Formula  Space group  System  Method  Remark  Shortest As–S bond length, q = +2 [Å]  As off-site displacement, q = +2 [Å]  Shortest As–S bond length, q = 0 [Å]  As off-site displacement, q = 0 [Å]  Shortest As–S bond length, q = -2 [Å]  As off-site displacement, q = -2 [Å]
stibnite antimony(III) sulfide  Pnma, no. 62  arsenic replacing antimony (As$_{\mathrm{Sb}}$), on the 4c site with 5 S neighbours at a mean 2.70 Å  DD-RSH-CAM  this charge state isn't settled  2.23  0.41  2.24  0.30  2.26  0.81